{"formula": "amorphous Ga-Zn oxide (Ga:Zn = 1:5)", "case": "O atom (bonded to 1 Ga and 3 Zn; 3.23 Å from the defect) at an O vacancy holding two H (charge 0; as two H on metals; the missing O was bonded to 1 Ga and 3 Zn; nearest metals Ga at 1.8 Å, Zn at 2.0 Å, Zn at 2.7 Å, Zn at 2.8 Å and Zn at 3.1 Å)", "xc": "HSE06 on r²SCAN geometries", "remark": "such values missed their lab check; a learned potential made the glass", "quadrupole coupling C_Q of ¹⁷O [MHz]": 3.58}
{"formula": "InP", "case": "Si-vacancy pair (Si_In–v_In), charge -2, atom: P with 3 In at 2.52 to 2.53 Å, 2.2 Å from the defect", "xc": "r²SCAN ΔSCF", "remark": "such values missed their lab check, which had only other elements; one k-point can split like atoms by about 0.3 eV", "core-level P 2p binding-energy shift (relative to the perfect crystal) [eV]": -1.07, "initial-state part of the P 2p shift (relative to the perfect crystal) [eV]": -1.04, "final-state (screening) part of the P 2p shift (relative to the perfect crystal) [eV]": -0.03}